Simulation summary

rhombohedral Ta₄C₃ (R3m, rhombohedral), neutral C vacancy (site 1 of 3), supercell size: 28 atoms
functional: PBE
electronic density of states near the Fermi level (within about 0.4 eV): 0.413 states/eV per atom

tetragonal CaN₂ (I4/mmm, tetragonal), P dopant on a N site, on 1 of 16 sublattice sites
functional: r2SCAN
electronic density of states near the Fermi level (within about 0.4 eV): 0.442 states/eV per atom

monoclinic Co₂Al₅ (C2/m, monoclinic)
functional: PBEsol
electronic density of states near the Fermi level (within about 0.4 eV): 0.415 states/eV per atom

AlB2-type ZrB₂ (P6/mmm, hexagonal), neutral B self-interstitial, supercell size: 24 atoms
functional: PBE
electronic density of states near the Fermi level (within about 0.4 eV): 0.154 states/eV per atom

(112̄0) NiAs-type AuSn surface, film thickness 4.3 Å
functional: LDA
electronic density of states near the Fermi level (within about 0.4 eV): 0.430 states/eV per atom

RhCuAl4 (I422), neutral Al-on-Cu antisite, 24-atom cell
functional: PBE
electronic density of states near the Fermi level (within about 0.4 eV): 0.421 states/eV per atom

monoclinic ordered Hf₀.₅Ti₀.₅Si (P2₁/m, monoclinic)
functional: vdW-DF-C09
electronic density of states near the Fermi level (within about 0.4 eV): 0.365 states/eV per atom

TiRu3O8 (R-3), neutral O vacancy (next to 2 Ru and 1 Ti), 24-atom cell
functional: PBEsol
electronic density of states near the Fermi level (within about 0.4 eV): 0.681 states/eV per atom

trigonal GeSi₃C₃Sn (P3m1, trigonal), In dopant on a Ge site, on 1 of 4 sublattice sites
functional: PBEsol
electronic density of states near the Fermi level (within about 0.4 eV): 0.206 states/eV per atom

cubic MnTe₂ (Pa3̄, cubic), Bi dopant on a Te site, with 12.5% bismuth
functional: revPBE
electronic density of states near the Fermi level (within about 0.4 eV): 0.620 states/eV per atom
spin polarization P close to the Fermi level: -13.29 %
net magnetic moment of the simulation cell (spin only): 13.46 Bohr magnetons
maximum spin magnetic moment on a single atom: 3.534 Bohr magnetons

C15 NbCr₂
functional: r²SCAN+rVV10
remark: doubtful
electronic density of states near the Fermi level (within about 0.4 eV): 0.921 states/eV per atom

cubic Li₃Ag (Fm3̄m, cubic), neutral Ag vacancy, supercell size: 32 atoms
functional: vdW-DF-cx
electronic density of states near the Fermi level (within about 0.4 eV): 0.371 states/eV per atom